Simulation summary

Formula; Symmetry; System; Theory; Result
Rb2Na2Pb4Sb3As; Cm, monoclinic; -; PBEsol; mean atomic volume 34.6 Å³ per atom
bcc Au; -; substitutional aluminum impurity (AlAu), 1/32 substitution; HSE06; near-Fermi-level density of states (DOS, window half-width ≈ 0.4 eV) 0.246 states/eV per atom